Calculated properties

Crystal  Space group  System  Method  Isochoric heat capacity [MJ/(m³ K)]
NiIrF<sub>6</sub>  P-31c, No. 163  at 300 kelvin  r2SCAN+U  2.88